* Hf (P63/mmc): DFT (r2SCAN) plasma frequency 4.35 eV, rms Fermi velocity 3.96 ×10⁵ m/s, resistivity times mean free path 10.8 ×10⁻¹⁶ Ω m², lowest plasma frequency 4.31 eV, highest plasma frequency 4.37 eV, resistivity times mean free path along best axis 10.4 ×10⁻¹⁶ Ω m²
* TiMn2Fe (F-43m): DFT (r2SCAN) plasma frequency 1.00 eV, rms Fermi velocity 1.95 ×10⁵ m/s, resistivity times mean free path 108 ×10⁻¹⁶ Ω m², spin polarisation of current -72 %
* In2SeTe (I41/amd): r²SCAN+rVV10 plasma frequency 5.65 eV, rms Fermi velocity 8.63 ×10⁵ m/s, resistivity times mean free path 14.5 ×10⁻¹⁶ Ω m², lowest plasma frequency 5.41 eV, highest plasma frequency 6.10 eV, resistivity times mean free path along best axis 13.5 ×10⁻¹⁶ Ω m²
* TaZn5 (Cmmm): DFT (r2SCAN) plasma frequency 4.94 eV, rms Fermi velocity 6.64 ×10⁵ m/s, resistivity times mean free path 15.2 ×10⁻¹⁶ Ω m², lowest plasma frequency 4.35 eV, highest plasma frequency 5.88 eV, resistivity times mean free path along best axis 10.9 ×10⁻¹⁶ Ω m²
* La2RuIr3Si4 (P-4m2): DFT (r2SCAN) plasma frequency 3.51 eV, rms Fermi velocity 5.18 ×10⁵ m/s, resistivity times mean free path 21.5 ×10⁻¹⁶ Ω m², lowest plasma frequency 3.02 eV, highest plasma frequency 4.33 eV, resistivity times mean free path along best axis 15.5 ×10⁻¹⁶ Ω m²
* AsBe5Rh6 (Cmmm): DFT (r2SCAN) plasma frequency 6.34 eV, rms Fermi velocity 8.87 ×10⁵ m/s, resistivity times mean free path 11.2 ×10⁻¹⁶ Ω m², lowest plasma frequency 6.05 eV, highest plasma frequency 6.52 eV, resistivity times mean free path along best axis 10.4 ×10⁻¹⁶ Ω m²
* Sc2Pd2Si3 (Cmcm): DFT (r2SCAN) plasma frequency 2.61 eV, rms Fermi velocity 3.03 ×10⁵ m/s, resistivity times mean free path 25.0 ×10⁻¹⁶ Ω m², lowest plasma frequency 1.98 eV, highest plasma frequency 3.32 eV, resistivity times mean free path along best axis 16.6 ×10⁻¹⁶ Ω m²
* BaGeRh (P4/nmm): r²SCAN+rVV10 plasma frequency 2.48 eV, rms Fermi velocity 3.94 ×10⁵ m/s, resistivity times mean free path 32.8 ×10⁻¹⁶ Ω m², lowest plasma frequency 1.61 eV, highest plasma frequency 2.82 eV, resistivity times mean free path along best axis 25.9 ×10⁻¹⁶ Ω m²
* Sr2PtSi3 (P6/mmm): DFT (r2SCAN) plasma frequency 3.07 eV, rms Fermi velocity 4.39 ×10⁵ m/s, resistivity times mean free path 26.0 ×10⁻¹⁶ Ω m², lowest plasma frequency 2.48 eV, highest plasma frequency 3.32 eV, resistivity times mean free path along best axis 23.7 ×10⁻¹⁶ Ω m²
* La7Pt3 (P63mc): DFT (r2SCAN) plasma frequency 1.76 eV, rms Fermi velocity 2.01 ×10⁵ m/s, resistivity times mean free path 34.4 ×10⁻¹⁶ Ω m², lowest plasma frequency 1.62 eV, highest plasma frequency 2.02 eV, resistivity times mean free path along best axis 26.9 ×10⁻¹⁶ Ω m²
* Ag4Ba2SnZn3 (P-4m2): DFT (r2SCAN) plasma frequency 3.66 eV, rms Fermi velocity 5.37 ×10⁵ m/s, resistivity times mean free path 21.9 ×10⁻¹⁶ Ω m², lowest plasma frequency 2.76 eV, highest plasma frequency 4.03 eV, resistivity times mean free path along best axis 17.8 ×10⁻¹⁶ Ω m²
* FeSiTb (P4/nmm): DFT (r2SCAN) plasma frequency 1.92 eV, rms Fermi velocity 1.83 ×10⁵ m/s, resistivity times mean free path 28.6 ×10⁻¹⁶ Ω m², lowest plasma frequency 1.83 eV, highest plasma frequency 2.08 eV, resistivity times mean free path along best axis 25.2 ×10⁻¹⁶ Ω m²
* Co2Zn11 (I-43m): DFT (r2SCAN) plasma frequency 3.53 eV, rms Fermi velocity 4.61 ×10⁵ m/s, resistivity times mean free path 30.5 ×10⁻¹⁶ Ω m², spin polarisation of current 90 %
* TaWO6 (Fm-3m): DFT (r2SCAN) plasma frequency 2.28 eV, rms Fermi velocity 3.01 ×10⁵ m/s, resistivity times mean free path 29.0 ×10⁻¹⁶ Ω m², spin polarisation of current -100 %
* MgAg4Ga2 (I4/mmm): DFT (r2SCAN) plasma frequency 6.55 eV, rms Fermi velocity 10.8 ×10⁵ m/s, resistivity times mean free path 13.2 ×10⁻¹⁶ Ω m², lowest plasma frequency 6.03 eV, highest plasma frequency 6.79 eV, resistivity times mean free path along best axis 12.1 ×10⁻¹⁶ Ω m²
* Au7CaPd5 (Imm2): DFT (r2SCAN) plasma frequency 4.42 eV, rms Fermi velocity 5.76 ×10⁵ m/s, resistivity times mean free path 15.9 ×10⁻¹⁶ Ω m², lowest plasma frequency 4.22 eV, highest plasma frequency 4.57 eV, resistivity times mean free path along best axis 14.4 ×10⁻¹⁶ Ω m²
* YMoFe11 (Imm2): DFT (r2SCAN) plasma frequency 2.34 eV, rms Fermi velocity 2.08 ×10⁵ m/s, resistivity times mean free path 20.5 ×10⁻¹⁶ Ω m², lowest plasma frequency 2.13 eV, highest plasma frequency 2.53 eV, resistivity times mean free path along best axis 18.5 ×10⁻¹⁶ Ω m²
* LaRh6SiSn3 (P-6m2): DFT (r2SCAN) plasma frequency 3.03 eV, rms Fermi velocity 3.52 ×10⁵ m/s, resistivity times mean free path 21.9 ×10⁻¹⁶ Ω m², lowest plasma frequency 2.97 eV, highest plasma frequency 3.13 eV, resistivity times mean free path along best axis 21.8 ×10⁻¹⁶ Ω m²
* Os3Pa2Si (R-3m): DFT (r2SCAN) plasma frequency 3.02 eV, rms Fermi velocity 2.35 ×10⁵ m/s, resistivity times mean free path 15.0 ×10⁻¹⁶ Ω m², lowest plasma frequency 2.58 eV, highest plasma frequency 3.75 eV, resistivity times mean free path along best axis 11.0 ×10⁻¹⁶ Ω m²
* Y5Pd2Au (I4/mcm): DFT (r2SCAN) plasma frequency 2.00 eV, rms Fermi velocity 2.14 ×10⁵ m/s, resistivity times mean free path 28.8 ×10⁻¹⁶ Ω m², lowest plasma frequency 1.96 eV, highest plasma frequency 2.09 eV, resistivity times mean free path along best axis 27.3 ×10⁻¹⁶ Ω m²
* Y2NiIrAl4 (Amm2): DFT (r2SCAN) plasma frequency 3.79 eV, rms Fermi velocity 4.31 ×10⁵ m/s, resistivity times mean free path 16.2 ×10⁻¹⁶ Ω m², lowest plasma frequency 2.90 eV, highest plasma frequency 4.76 eV, resistivity times mean free path along best axis 10.9 ×10⁻¹⁶ Ω m²
* La2RhAgIn (P21/m): DFT (r2SCAN) plasma frequency 2.45 eV, rms Fermi velocity 2.92 ×10⁵ m/s, resistivity times mean free path 26.5 ×10⁻¹⁶ Ω m², lowest plasma frequency 1.91 eV, highest plasma frequency 3.12 eV, resistivity times mean free path along best axis 18.3 ×10⁻¹⁶ Ω m²
* NiPd3Sb2 (Ibam): DFT (r2SCAN) plasma frequency 4.99 eV, rms Fermi velocity 5.02 ×10⁵ m/s, resistivity times mean free path 10.7 ×10⁻¹⁶ Ω m², lowest plasma frequency 4.02 eV, highest plasma frequency 5.42 eV, resistivity times mean free path along best axis 9.44 ×10⁻¹⁶ Ω m²
* Nb6PtTa3 (P21/m): DFT (r2SCAN) plasma frequency 3.61 eV, rms Fermi velocity 3.19 ×10⁵ m/s, resistivity times mean free path 13.4 ×10⁻¹⁶ Ω m², lowest plasma frequency 3.10 eV, highest plasma frequency 4.15 eV, resistivity times mean free path along best axis 10.9 ×10⁻¹⁶ Ω m²